DFT results

| crystal | system | method | remark | mean distance from N to 2 N neighbours (for one of the defect's two N) [Å] | bond length N-N (the 2nd shortest at the defect) [Å] |
|---|---|---|---|---|---|
| hexagonal BN | antisite nitrogen on the boron sublattice neighboring a boron vacancy, at the measured lattice, charge +2, C2v symmetry | HSE | the defect's name may not fit its relaxed structure | 1.370 | 1.304 |